Calculated properties

Q: What does r2SCAN ΔSCF on r2SCAN+rVV10 geometries give for a surface Mo atom (bonded to 2 O and 10 Mo, and to O of the adsorbate; 1.1 Å below the adsorbate-free surface's top heavy atom; Mo-O 2.04 to 2.07 Å, Mo-Mo 2.60 to 3.16 Å, Mo-adsorbate O 2.34 Å; one of 2 alike) beside reacted hexafluoroacetylacetone (enol) (split into C5HF6O2 (on Mo) and H (on O)) on 0.5 ML O(3-fold hollow)/Mo(110)-(2×1) (coverage 0.89 × 10¹⁴ cm⁻²) (remark: its lab check passed, but had no case like this; other products may be lower)?
A: The BE(Mo 3d5/2) relative to the Fermi edge with single-line experimental calibration is 228.28 eV, the Mo 3d5/2 binding energy shift relative to the substrate peak is 0.39 eV, the initial-state contribution to the substrate-referenced molybdenum 3d5/2 binding-energy shift is 0.50 eV and the Mo 3d5/2 final-state shift vs. the substrate line is -0.11 eV.